Formula; Symmetry; Theory; Workfunction [eV]
(0001) CoGaMn surface; P-3m1; r2SCAN meta-GGA; 3.67
(013) CuPtTa surface; Pnma; r2SCAN meta-GGA; 4.83
(10-10) Cr2P3V surface; P63/mcm; r2SCAN meta-GGA; 4.86
(111) BCTa2 surface; Cmcm; r2SCAN meta-GGA; 3.99
(001) B3CoFe4 surface; I4/mcm; DFT (PBEsol); 5.14
(010) BMnPd4 surface; Cmmm; r2SCAN meta-GGA; 5.21
(031) OZr3 surface; Imma; r2SCAN meta-GGA; 3.93
(111) Cu4Se5Te surface; Pmmn; r2SCAN meta-GGA; 5.21